Compound, Symmetry, Case, Method, Remark, Result
Co3ZnGa2, P4/mmm, "Al substituting for Co (next to 8 Ga), 1 in 12", SOGGA, -, spin polarization around the Fermi energy 0.94 %; total spin moment ms of the cell 0.574 Bohr magnetons; largest local spin magnetic moment μ_spin 0.358 Bohr magnetons
CmAs, -, "(001) thin film, approximately 12 Å thick", DFT-PBEsol, doubtful, spin polarization around the Fermi energy 20.49 %
(110) RuCo₂Ni₂Al₅ surface, P4mm, t_film = 6.2 Å, DFT-PBEsol, "doubtful: the cells may be in different spin or electronic states, so their differences needn't come from the stated change", spin polarization around the Fermi energy -2.03 %
(110) Co₃CuAl₂ surface, P4mm, t_film = 3.9 Å, DFT-r2SCAN, doubtful, spin polarization around the Fermi energy -14.75 %